Computed values

crystal  case  functional  remark  transition-state level on the energy profile, with the gas-phase reactant as zero [eV]
the reaction CH3CH2OH* → CH2CH2OH* + H* on Ru(0001) precovered with 0.6 cymene per nm²  1.59 nm² cell, cymene: p-cymene  RPBE//rev-vdW-DF2  any barrier to entering the layer is left out  0.98
reaction Hf(CH3)2Cp2* → Hf(CH3)Cp2* + CH3* on Hf/N-terminated HfN(100)  -  r2SCAN+rVV10//rev-vdW-DF2  the same calculation in rev-vdW-DF2 missed its lab check  -0.73
the reaction Rh(CH2CHCH2)(CO)2* → Rh(CO)2* + CH2CHCH2* on Si-terminated MnP-type RhSi(011) (axes b < a < c) precovered with 3.8 CH2CHCH2 per nm²  1.58 nm² cell  RPBE//rev-vdW-DF2  the layer has a lower arrangement that the search missed; the saddle has no imaginary mode on a rigid slab; the surface itself rearranges; any barrier to entering the layer is left out  1.13
Si3H8_ad → SiH3SiH2_ad + SiH3_ad on Br-precovered NbSi2(10-12) (Si-term., 6.5 Br_ad/nm²)  lateral cell area: 1.53 nm²  optB88-vdW//rev-vdW-DF2  the same calculation in rev-vdW-DF2 missed its lab check on clean surfaces' barriers; the surface itself rearranges; the layer rearranges into a higher form than its reference, and a lower one may exist; only an estimate, as no saddle converged  1.95